DFT results

crystal, symmetry, expt., theory, ΔE_f [eV atom⁻¹]
Cr2Mn2Al intermetallic, R-3m, -, r²SCAN, -0.14
cadmium bromide, Pnnm, "CdBr2 (R-3m): formation enthalpy = -314.4 kJ/mol, or -1.086 eV/atom (293 K)", r2SCAN+rVV10, -1.00
Sn2ClF3, P213, -, r²SCAN, -2.12
barium copper tantalum telluride (Ba2CuTaTe5), C2/m, -, r²SCAN, -1.06
Sr2TeO5, P21/c, -, r²SCAN, -2.33
Mg3Co9Si16O39CNF9, P1, -, r2SCAN+U, -2.70
Hf3Ni8Zn5 intermetallic, Pm-3m, -, GGA-PBEsol, -0.38
Os3Fe6ScY2B6, R-3m, -, r²SCAN, -0.34